PET-MAD-S 1.6 (machine-learned potential) run on PtSn2S4Se2, free-standing 2D crystal, both in-plane lattice constants changed by -1.6% finished: ΔE vs. the undeformed cell = 6.042 meV/atom, average in-plane stress (tensile positive) = -1.569 N/m
DFT-PBEsol run on Ti2HfSe6, free-standing 2D crystal, +1.2% in-plane uniaxial strain perpendicular to the shortest lattice vector finished: ΔE vs. the undeformed cell = 0.871 meV/atom, 2D uniaxial stress σ (positive in tension) = 0.783 N/m
PET-OMat-S (machine-learned potential) run on Ag9InSn2 (P-6m2), +2.4% biaxial strain in the (11-20) plane finished: ΔE vs. the undeformed cell = 5.629 meV/atom, mean in-plane normal stress in the tension-positive convention = 1.981 GPa
PBE+D3(BJ) run on BiSbSeTe2 (Cm, #8), +1% equibiaxial strain in (001) finished: ΔE vs. the undeformed cell = 1.040 meV/atom, mean in-plane normal stress in the tension-positive convention = 0.537 GPa
GFN1-xTB (tight binding) run on Sn5SiGe6 (P31m, #157), under +1.5% shear between [1-100] and [11-20] finished: ΔE vs. the undeformed cell = 0.515 meV/atom, shear stress component = 0.394 GPa
GFN1-xTB (tight binding) run on Al7N2P3As2 (Imm2), +3% uniaxial strain along [001] finished: ΔE vs. the undeformed cell = 3.033 meV/atom, σ_uniaxial (tensile > 0) = 1.818 GPa
PET-MAD-S 1.6+D3(BJ) (machine-learned potential) run on Ba2TiSnO6 (P4/mmm), -1.5% biaxial strain in the (110) plane finished: ΔE vs. the undeformed cell = 6.961 meV/atom, mean in-plane normal stress in the tension-positive convention = -5.726 GPa
DFT-PBE run on TaScO4 (Cmc21, #36), +1.6% equibiaxial strain in (100) finished: ΔE vs. the undeformed cell = 3.715 meV/atom, mean in-plane normal stress in the tension-positive convention = 3.188 GPa